| crystal | symmetry | method | result |
|---|---|---|---|
| GeAs2O7 | Pa-3 | r2SCAN, harmonic | lowest optical phonon at Γ (negative if imaginary) by r2SCAN 64 cm⁻¹; highest phonon at Γ without the LO shift by r2SCAN 1038 cm⁻¹; lowest phonon among the waves that double the cell (negative if imaginary) by r2SCAN 24 cm⁻¹; top of the phonon spectrum by r2SCAN 1039 cm⁻¹ |
| RuTa2O6 | P42/mnm | r2SCAN, harmonic | lowest optical phonon at Γ (negative if imaginary) by r2SCAN 27 cm⁻¹; highest phonon at Γ without the LO shift by r2SCAN 852 cm⁻¹; lowest phonon among the waves that double the cell (negative if imaginary) by r2SCAN -88 cm⁻¹; most imaginary phonon (negative, or 0 if there is none) by r2SCAN -88 cm⁻¹; top of the phonon spectrum by r2SCAN 856 cm⁻¹ |